First-principles data

Calculations on La2Pd4BiSb3 (space group P-4m2) with r2SCAN meta-GGA yield a DOS within ~0.4 eV of EF of 0.404 states/eV per atom.
With DFT-LDA, we obtain for La4AsTe7 (space group P-4m2) (remark: doubtful) a DOS within ~0.4 eV of EF of 0.229 states/eV per atom.